Simulation summary

| formula | symmetry | system | theory | remark | result | experimental value |
|---|---|---|---|---|---|---|
| cubic cadmium sulphide | F-43m, #216 | - | TPSS | - | orientationally averaged effective hole mass (harmonic average) 0.319 m_e | CdS (P63mc): hole mass = 0.8 m_e (density-of-states) |
| GaB2N2P | P3m1, #156 | at 10 gigapascals | PW91 | - | orientationally averaged effective hole mass (harmonic average) 0.374 m_e | - |
| Mg2Cd4S3Se3 | P3m1 | at 8 GPa | WC | - | orientationally averaged effective hole mass (harmonic average) 0.376 m_e | - |
| cubic zirconium dioxide | Fm-3m, #225 | - | r2SCAN meta-GGA | - | orientationally averaged effective hole mass (harmonic average) 0.720 m_e | - |
| LaYO3 | C2/m | -1% biaxial strain in the (001) plane | r2SCAN meta-GGA | - | orientationally averaged effective hole mass (harmonic average) 1.937 m_e; E_strain 2.817 meV/atom; mean in-plane stress (negative in compression) -2.757 GPa | - |
| ordered AlP0.375As0.625 | Pm, #6 | uniaxial strain ε = -3.6% along [001] | MS2 | - | orientationally averaged effective hole mass (harmonic average) 0.330 m_e | - |
| ordered CuAl0.5Ga0.5O2 | P-3m1, #164 | - | r2SCAN meta-GGA | doubtful | orientationally averaged effective hole mass (harmonic average) 4.179 m_e | - |
| Lu2YLaO6 | R32, #155 | - | vdW-DF-C09 | - | orientationally averaged effective hole mass (harmonic average) 0.876 m_e | - |
| ZrGeO4 | P-4m2 | - | GGA-PBE | doubtful | orientationally averaged effective hole mass (harmonic average) 1.609 m_e | - |
| AlGa5P6 | Cm, #8 | - | GGA-PBE | - | orientationally averaged effective hole mass (harmonic average) 0.220 m_e | - |
| ordered NaTa0.5Nb0.5O3 | Pmm2, #25 | at 6 gigapascals | GGA-PBEsol | doubtful | orientationally averaged effective hole mass (harmonic average) 1.573 m_e | - |
| ordered MoS0.75Se1.25 | Pm, #6 | uniaxially strained by +1% along [100], zero transverse strain | GFN1-xTB (tight binding) | doubtful: it relaxed to a cell whose proportions differ from the given one's by over 8% | orientationally averaged effective hole mass (harmonic average) 1.184 m_e; E_strain 0.796 meV/atom; uniaxial stress (+ tensile, − compressive) 1.300 GPa | - |
| Na6S5O | P31m, #157 | (0001)-plane biaxial strain: +3.6%, cell clamped out of plane | GGA-PBEsol | doubtful | orientationally averaged effective hole mass (harmonic average) 2.229 m_e | - |
| PbHfSr2O6 | Fm-3m, #225 | - | GGA-PBEsol | doubtful | orientationally averaged effective hole mass (harmonic average) 1.212 m_e | - |
| ordered KTa0.5Nb0.5O3 | R3m, #160 | (0001)-plane biaxial strain: -2.25%, cell clamped out of plane | rev-vdW-DF2 | doubtful | orientationally averaged effective hole mass (harmonic average) 1.477 m_e | - |
| GaSc2N3 | P-3m1, #164 | (0001)-plane biaxial strain: +2.4%, cell clamped out of plane | LAK | - | orientationally averaged effective hole mass (harmonic average) 0.673 m_e; E_strain 20.89 meV/atom; mean in-plane stress (negative in compression) 12.20 GPa | - |
| TlAgTe | Pnma, #62 | - | r²SCAN+SOC | - | orientationally averaged effective hole mass (harmonic average) 0.562 m_e | - |
| yttrium niobate (YNbO4) | Cmmm, #65 | at 7.5 gigapascals | GGA-PBEsol | - | orientationally averaged effective hole mass (harmonic average) 2.194 m_e | - |
| AlInScN3 | Imm2, #44 | - | GGA-PBE | - | orientationally averaged effective hole mass (harmonic average) 0.484 m_e | - |
| Mg2ZrGeO6 | R3 | - | GGA-PBE | doubtful | orientationally averaged effective hole mass (harmonic average) 1.780 m_e | - |
| Pd3Mg2O8 | P63mc, #186 | +1.12% [1-100]/[0001] shear strain | r²SCAN+rVV10 | doubtful: the k-points may have missed a band edge, or a crossing of bands | orientationally averaged effective hole mass (harmonic average) 4.055 m_e | - |
| Ga3AlB2N6 | Cm | at 2.5 GPa | r²SCAN+D3(BJ) | doubtful | orientationally averaged effective hole mass (harmonic average) 0.736 m_e | - |
| ZnBa2S3 | Pnma, #62 | (001) biaxial strain, ε = -0.5% | GGA-PBE | - | orientationally averaged effective hole mass (harmonic average) 0.722 m_e; E_strain 0.388 meV/atom; mean in-plane stress (negative in compression) -0.390 GPa | - |
| Al2Ga4SbPAs4 | C2, #5 | (001)-plane biaxial strain: +2%, cell clamped out of plane | GGA-PBEsol | - | orientationally averaged effective hole mass (harmonic average) 0.083 m_e; E_strain 8.284 meV/atom; mean in-plane stress (negative in compression) 2.852 GPa | - |
| WMoO6 | P4mm | - | r2SCAN meta-GGA | doubtful | orientationally averaged effective hole mass (harmonic average) 1.606 m_e | - |
| ordered W0.5Mo0.5SSe | Pm, #6 | (001) biaxial strain, ε = -1% | rev-vdW-DF2 | - | orientationally averaged effective hole mass (harmonic average) 0.841 m_e | - |
| ordered ZnS0.5Se0.5 | P3m1, #156 | (0001) biaxial strain, ε = +1% | GGA-PBE | - | orientationally averaged effective hole mass (harmonic average) 0.318 m_e; E_strain 1.725 meV/atom; mean in-plane stress (negative in compression) 1.250 GPa | - |
| SnZrSr2O6 | I4/m, #87 | - | GGA-PBEsol | doubtful | orientationally averaged effective hole mass (harmonic average) 2.325 m_e | - |
| PtSnRb4Br12 | P-3m1, #164 | - | GGA-PBE | doubtful | orientationally averaged effective hole mass (harmonic average) 3.168 m_e | - |
| orthorhombic tridymite (SiO2) | C2221 | +3% biaxial strain in the (100) plane, other dimensions held | GGA-PBE | doubtful | orientationally averaged effective hole mass (harmonic average) 1.984 m_e | - |
| ordered InCl0.5Br0.5 | P4/mmm, #123 | - | GGA-PBEsol | - | orientationally averaged effective hole mass (harmonic average) 0.253 m_e | - |
| HfSnO4 | I41md | at 15 GPa | BLYP | - | orientationally averaged effective hole mass (harmonic average) 1.777 m_e | - |